Calculated properties

crystal  symmetry  functional  magnetic moment per atom [μB/atom]
AgSbSe  Pnma, orthorhombic  DFT (r2SCAN)  0.00
LaCoGe3  I4mm, tetragonal  r²SCAN+rVV10  0.00
Ni4Ir  I4/m, tetragonal  DFT (r2SCAN)  0.76
K2HgTe2  Ibam  r²SCAN+rVV10  0.00